Simulation summary

trigonal Ga6P3As2Sb [P3m1], Fe-for-Ga substitution (next to 3 As and 1 P), with 16.7% iron by PBE → unit-cell parameter a 3.977 Å, length of lattice vector c 19.87 Å, average nearest-neighbor distance at the 4-coordinate dopant site 2.391 Å, ΔV_atom/V_atom -2.444 %
rhombohedral Zn2SSe [R3m] by PBE (remark: doubtful: it includes the strain energy of another functional's geometry) → formation energy per atom -0.73 eV atom⁻¹
hexagonal TiO2 [P6222] by LDA (remark: doubtful: it includes the strain energy of another functional's geometry) → formation energy per atom -3.17 eV atom⁻¹; vs expt.: TiO2 (phase not stated): formation enthalpy -944.7 kJ/mol (298 K)
CaBGeP, film, in (100) orientation,, thickness ≈ 8 Å, indices referred to the ordered cell, Si substituted for the outermost Ge by PBE → calculated band gap 0.00 eV